Compound & Symmetry & Case & Functional & Remark & Result \\
\hline
SiO$_{2}$ (amorphous, 4.1 surface OH per nm²) & - & surface Si atom (bonded to 3 O, and to C of the adsorbate; 3.5 Å below the adsorbate-free surface's top heavy atom) beside reacted AlMe2(OiPr) (split into C4H10AlO (on O) and CH3 (on Si)), 0.69 nm⁻² coverage & r2SCAN on r2SCAN+rVV10 geometries & one small patch, and a learned potential made the glass; the surface is metastable, as it has a lower form; other products may be lower & Bader effective charge of silicon in the ground state 3.13 e; Bader atomic charge q(Si) in the core-hole final state, hole charge counted 3.02 e \\
bare Si(100) in the p(2×2) buckled-dimer reconstruction & - & surface Si atom (bonded to 3 Si, and to S of the adsorbate; 0.4 Å below the adsorbate-free surface's top heavy atom; one of 2 alike) beside intact adsorbed SF4, 0.85 nm⁻² coverage & r2SCAN on r2SCAN+rVV10 geometries & at best metastable, as a reacted form is lower & Bader effective charge of silicon in the ground state 0.30 e; Bader atomic charge q(Si) in the core-hole final state, hole charge counted -0.93 e; spread of initial-state Si 2p3/2 binding-energy shifts over like sites (maximum minus minimum) 0.12 eV \\
bare NiSi(010), in the setting Pnma, whose b is the shortest axis & - & surface Si atom (bonded to 5 Ni and Si, and to N of the adsorbate; 1.6 Å below the adsorbate-free surface's top heavy atom) beside reacted NF3 (split into N (on Ni and Si) and 3 × F (on Si)), coverage 0.89 per nm² & r2SCAN on r2SCAN+rVV10 geometries & the thin slab distorts; the surface is metastable, as it has a lower form; other products may be lower & Bader effective charge of silicon in the ground state 1.20 e; Bader atomic charge q(Si) in the core-hole final state, hole charge counted 0.41 e \\
clean Si-Co-Si trilayer-terminated CoSi$_{2}$(111) & - & surface Si atom (bonded to 3 Co and 3 Si, and to N of the adsorbate; level with the adsorbate-free surface's top heavy atom) beside intact adsorbed tBuNH2, 0.91 nm⁻² coverage & r2SCAN on r2SCAN+rVV10 geometries & - & Bader effective charge of silicon in the ground state 0.86 e; Bader atomic charge q(Si) in the core-hole final state, hole charge counted 0.01 e \\
4H-SiC & P63mc & vacancy of C next to a vacancy of C, 4H polytype, charge +2, on the C site with 4 Si at 1.89 Å and the C site with 4 Si at 1.88 to 1.90 Å, atom: Si with 3 C at 1.84 to 1.87 Å, 2.0 Å from the defect & DFT-r2SCAN & the vacancy's electrons may be shared out unevenly & ground-state partial charge on silicon from Bader analysis 2.28 e; Δq$_{Bader}$(Si) relative to the pristine bulk -0.45 e \\
NH$_{2}$/NH-terminated β-Si$_{3}$N$_{4}$(0001) with 6.0 NH$_{2}$ nm⁻² and 6.0 NH nm⁻² & - & surface Si atom (bonded to 3 N, and to C of the adsorbate; 1.4 Å below the adsorbate-free surface's top heavy atom) beside reacted CO (turned into CH2NO (with NH2 from the slab, on Si)), 0.67 nm⁻² coverage & r2SCAN on r2SCAN+rVV10 geometries & other products may be lower & Bader effective charge of silicon in the ground state 3.00 e; Bader atomic charge q(Si) in the core-hole final state, hole charge counted 2.70 e \\
bare, unpassivated (100) TiN & - & Si atom (bonded to C and 3 Cl, and to N of the surface) of intact adsorbed Si(nPr)Cl3, 0.86 nm⁻² coverage & r2SCAN on r2SCAN+rVV10 geometries & at best metastable, as a reacted form is lower; a bond of the surface opens & Bader effective charge of silicon in the ground state 2.76 e; Bader atomic charge q(Si) in the core-hole final state, hole charge counted 1.89 e; extra electrons in the adsorbate's Bader volumes with the core hole relative to the ground state (overestimate of charge transfer) 0.91 \\
bare C54-TiSi2(001) & - & Si atom (bonded to N and 3 C; one of 2 alike) of intact adsorbed SiMe3(NHSiMe3), coverage 0.64 per nm² & r2SCAN on r2SCAN+rVV10 geometries & the thin slab distorts; the surface is metastable, as it has a lower form; a bond of the surface opens; the hole is probably overscreened in this small cell & Bader atomic charge q(Si) in the core-hole final state, hole charge counted 2.19 e; extra electrons in the adsorbate's Bader volumes with the core hole relative to the ground state (overestimate of charge transfer) 0.30 \\
sapphire (Al$_{2}$O$_{3}$) & - & defect pair of Cl substituting for O and Si substituting for Al, charge 0, atom: Si with 3 O at 1.71 to 1.74 Å, part of the defect & DFT-r2SCAN & - & ground-state partial charge on silicon from Bader analysis 1.75 e \\
TiB2 & P6/mmm & Si on B's site & DFT-r2SCAN & - & Bader charge on Si 1.08 e; local magnetic moment on Si 0.0 μB; Ω$_{rel}$ 9.2 Å3; d$_{min}$(Si-B) 1.90 Å; d$_{min}$(Si-Ti) 2.44 Å \\